First-principles data

| Formula | Space group | System | Method | Density of states within about 0.2 eV of the Fermi energy [states/eV per atom] |
|---|---|---|---|---|
| Ni2TiSi3 | R3m | external pressure of 4.5 GPa | r2SCAN | 0.212 |
| ZrGaNi6 | P4/mmm | - | vdW-DF-C09 | 0.821 |
| D022 Ni3V | - | - | PBEsol+SOC | 0.669 |
| TiNiAl6 | C2/m | at 5 GPa | r²SCAN+rVV10 | 0.369 |